{"formula": "Cr4NiGaS8", "sg": "F-43m", "case": "neutral S-on-Cr antisite, 28-atom cell, from the pure elements", "xc": "r2SCAN", "remark": "doubtful", "E_f [eV]": 4.16}
{"formula": "tetragonal Pd3Se", "sg": "I-4, no. 82", "xc": "PBEsol", "density of states N(E) averaged over approximately EF ± 0.4 eV [states/eV per atom]": 0.480}